| Compound | Space group | Case | Theory | Remark | Result |
|---|---|---|---|---|---|
| monoclinic HfO2 | P21/c | Al_i, in the growth that favours it most, with chemical potentials relative to the elements of -0.35 eV for Al | r²SCAN with HSE06 band edges | a lower state may be missing; not checked against measurements | defect formation energy at the valence band maximum (q = +2) -4.02 eV; defect formation energy at the valence band maximum (q = +1) 0.19 eV |
| α-Al2O3 | R-3c | V_O, charge -1, spin 1/2, about C1 symmetry, nucleus: O with 4 Al at 1.84 to 1.95 Å, 3.15 Å from the atom with the most spin | PBEsol on HSE06 geometries | this charge is never the stable one | ¹⁷O A_iso -26.2 MHz; anisotropic ¹⁷O hyperfine coupling constant b (A∥ = a + 2b) -2.06 MHz; ¹⁷O quadrupolar coupling constant C_Q 1.66 MHz; ∫(ρ↑ − ρ↓) dV over the atom's Voronoi cell 0.022 electrons |